Task: estimate the transition-state theory on r2SCAN+rVV10 result for the reaction GeH4 → GeH3* + H* (opening one of the surface's Si-O bonds) on a-SiO2 in the dried state (surface concentration of free OH: 1.4/nm²) with Si sites that are strained and exposed (1.45 nm² cell, gas at 10 Pa) (remark: this method missed its lab check on sticking probabilities; one patch of a glass that a learned potential made; the slab has a lower form).
Answer: Arrhenius activation energy of the reaction from the adsorbed state (250 °C) 0.58 eV, log10 of the prefactor of the reaction from the adsorbed state in s⁻¹ (250 °C) 11.0, log10 of the rate constant of the reaction from the adsorbed state in s⁻¹ (250 °C) 5.4, log10 of the reverse rate constant in s⁻¹ (250 °C) 0.6 and log10 of the forward rate per site in s⁻¹, ignoring the reverse reaction (250 °C) -2.4